{"formula": "monoclinic NiCu2SiO5", "sg": "C2/m, #12", "xc": "r²SCAN+U", "maximum local magnetic moment [μB]": 1.71, "μ_0M [T]": 0.00, "energy of the lowest non-ferromagnetic order relative to the ferromagnetic state [meV per magnetic atom]": -6}